{"formula": "Co3PdPt4", "sg": "Cmmm", "xc": "r2SCAN", "C11 [GPa]": 296, "C12 [GPa]": 166, "C13 [GPa]": 172, "C22 [GPa]": 294, "C23 [GPa]": 179, "C33 [GPa]": 304}
{"formula": "La3Mg2In", "sg": "P4/mmm", "xc": "r2SCAN", "bare intraband plasma frequency ħω_p [eV]": 2.90, "minimum principal-axis bare plasma energy ħω_p,min [eV]": 2.78, "lowest bulk plasmon energy [eV]": 10.60, "plasmonic quality factor −ε_1/ε_2 at 633 nm": 0.17, "solar-weighted absorptance of an optically thick sample [%]": 41, "visible light transmittance of a 10 nm film [%]": 24}
{"formula": "YAgMo2O8", "sg": "C2/m", "xc": "r2SCAN", "energy offset between the first and second valence bands [eV]": 0.08}
{"formula": "YPd7Cu5", "sg": "Imm2", "xc": "r2SCAN", "PDOS(E_F) of yttrium 4d orbitals per eV per atom of Y": 0.27, "PDOS(E_F) of palladium 4d orbitals per eV per atom of Pd": 0.21, "PDOS(E_F) of copper 3d orbitals per eV per atom of Cu": 0.088}
{"formula": "C14H10O10", "sg": "P-1", "xc": "r²SCAN+rVV10", "mean net atomic charge of C from Bader analysis [e]": 0.48, "mean net atomic charge of H from Bader analysis [e]": 0.54, "mean net atomic charge of O from Bader analysis [e]": -1.21}
{"formula": "Ca2LaRuO6", "sg": "P-1", "xc": "r2SCAN", "C44 [GPa]": 64.9, "C55 [GPa]": 57.4, "C66 [GPa]": 74.1, "C14 [GPa]": 3.4, "C15 [GPa]": -0.4, "C16 [GPa]": -5.4}
{"formula": "ZrTiIr2Bi2", "sg": "Pm", "xc": "HSE06", "calculated direct gap E_g^dir [eV]": 1.10, "calculated band gap including spin-orbit coupling [eV]": 1.01, "calculated smallest direct gap including spin–orbit coupling (SOC) [eV]": 1.01}
{"formula": "C8H10Cl2MnN4O2", "sg": "C2/c", "xc": "r²SCAN+rVV10", "average Bader volume of Mn [Å^3]": 10.9, "average Bader volume of C [Å^3]": 9.0, "average Bader volume of O [Å^3]": 18.7, "average Bader volume of N [Å^3]": 13.3, "average Bader volume of H [Å^3]": 4.5, "average Bader volume of Cl [Å^3]": 33.4}
{"formula": "Ba2NpMoO6", "sg": "I4/m", "xc": "r²SCAN+U", "E_form [eV per atom]": -3.02}
{"formula": "LiLaGe2", "sg": "Pnma", "xc": "r2SCAN", "bare intraband plasma frequency ħω_p [eV]": 2.04, "minimum principal-axis bare plasma energy ħω_p,min [eV]": 1.57, "lowest bulk plasmon energy [eV]": 13.77, "solar-weighted absorptance of an optically thick sample [%]": 54, "visible light transmittance of a 10 nm film [%]": 26, "bandwidth of hyperbolic dispersion [eV]": 0.00}
{"formula": "Eu4B4O11F2", "sg": "C2/c", "xc": "r²SCAN shifted to the HSE06 gap", "n_∞": 1.98, "electronic part of the relative permittivity (ε_el)": 3.93, "n at 589 nm": 2.11, "birefringence Δn at long wavelengths": 0.101, "optical birefringence at 589 nm": 0.141, "Abbe number": 5.8}
{"formula": "Ti3NbB4", "sg": "Amm2", "xc": "r2SCAN", "number of 3d electrons per titanium atom in filled states": 2.8, "centre of gravity of the occupied Ti 3d states with respect to the Fermi energy [eV]": -1.84, "number of 4d electrons per niobium atom in filled states": 4.1, "centre of gravity of the occupied Nb 4d states with respect to the Fermi energy [eV]": -2.57, "number of 2p electrons per boron atom in filled states": 2.6, "centre of gravity of the occupied B 2p states with respect to the Fermi energy [eV]": -3.55}
{"formula": "Fe3Co2Pt4", "sg": "C2/m", "xc": "r2SCAN", "Fe–Co nearest-neighbor distance [Å]": 2.58, "Fe–Pt nearest-neighbor distance [Å]": 2.59}
{"formula": "SrTiRuP2", "sg": "I-4m2", "xc": "r2SCAN", "atomic volume [Å^3/atom]": 19.2}
{"formula": "LaYRhGa", "sg": "Amm2", "xc": "r2SCAN", "mean interband ε″ (800–2500 nm)": 28}
{"formula": "Ca5Ni15B4", "sg": "P63/mmc", "xc": "r2SCAN", "C11 [GPa]": 216, "C12 [GPa]": 86.4, "C13 [GPa]": 81.4, "C33 [GPa]": 246, "C44 [GPa]": 56.2}